Within DFT (PBEsol), the H adatom on the (111) surface of Ir in Fm$\bar{3}$m (surface: vicinal (332) (unreconstructed), step: B (close-packed, triangular microfacet), terrace width: 12.5 Å, coverage: 1 H/8.1 Å of step, site: hcp at step, coordination: 1 Ir_edge + 2 Ir_terrace) (remark: not checked against measurements; on a coarse k-mesh; may be a saddle) is found to have an E − E(most stable step site) of 0.24 eV.